DFT results

Stillinger-Weber (force field) predicts that CdHgZn2Te4 [P-42m] has a volume of 31.0 Å³/atom. DFT (r2SCAN) predicts that rhombohedral BGa2InP4 [R3m, #160] (-0.5% (0001) biaxial strain) has a lattice constant a of 3.762 Å, a lattice constant c of 37.69 Å, a density of 4.194 g/cm³, a mean distance to the nearest neighbour of 2.239 Å, a shortest distance from B to its first shell of neighbours of 1.957 Å and a longest distance from B to its first shell of neighbours of 1.957 Å. PET-OMAD-S (machine-learned potential) gives La4SeO3 [Pm-3m] a transverse speed of sound in a polycrystal of 2.865 km/s and an elastic Debye temperature of 348.7 K. DFT-PBEsol predicts that LiHfRhPb [F-43m] (remark: doubtful) has a mean electron mass of 2.38 m_e. hybrid DFT (HSE06) predicts that rhombohedral ordered GaP0.125As0.875 [R3m, #160] has a calculated smallest direct gap of 1.495 eV. DFT-PBEsol predicts that rhombohedral GeLaSeY [R3m, #160] has a volume of 26.3 Å³/atom. DFT-PBEsol gives monoclinic ordered PbS0.25Te0.75 [C2/m, #12] (+0.75% axial strain in the [010] direction) (remark: without LO-TO splitting) a top optical phonon of 157 cm-1. DFT (LDA) gives tetragonal ordered Mg0.4Zn0.6O [I-4m2, #119] a hole mass (harmonic mean over directions) of 0.877 m_e. PBEsol+D3(BJ) gives Al3InTe4 [Pm-3m] a density of states within about 0.4 eV of the Fermi level of 0.374 states/eV per atom, a highest zone-centre vibration of the computed cell of 175.4 cm⁻¹ and an energy of mixing from InTe and AlTe in the Fm-3m structure of 31.49 meV/atom. hybrid DFT (HSE06) predicts that trigonal Cu2In2Sn [P-3m1, #164] has a calculated band gap of 0.00 eV. DFT-PBEsol gives hexagonal Nb2ScZn6 [P6/mmm, #191] (remark: doubtful: differences from other cells or methods may come from unequal k-meshes, smearings or other settings) a phonon-limited resistivity at 300 K of 63.6 μΩ cm. DFT (r2SCAN) predicts that rhombohedral BiI6In2Rb [R3, #146] has a hole mass (harmonic mean over directions) of 0.786 m_e. hybrid DFT (HSE06) gives tetragonal ordered Cs2Te0.5Se0.5 [P4/mmm, #123] a calculated band gap of 2.55 eV. DFT (r2SCAN) predicts that NaNCO [R3m] (at 5 GPa) has a hole mass (harmonic mean over directions) of 1.960 m_e. MACE-MPA-0 (machine-learned potential) gives hexagonal Nb3Ta4 [P6/mmm, #191] (-3.6% (0001) biaxial strain) an energy relative to the unstrained cell of 64.20 meV/atom and a mean in-plane stress, positive in tension of -16.59 GPa. DFT-PBEsol predicts that monoclinic N3W2Zr [Cm, #8] has a phonon-limited resistivity at 300 K of 39.0 μΩ cm.